clean anatase TiO2(101), F atom (bonded to Mo; F-Mo 1.83 Å; one of 2 alike) of intact adsorbed MoF6, coverage 0.86 per nm² / PBEsol ΔSCF on r2SCAN+rVV10 geometries (remark: not checked against measurements; at best metastable, as a reacted form is lower) / F 1s XPS chemical shift referenced to the F atom bonded to Mo in the free MoF6 molecule -2.45 eV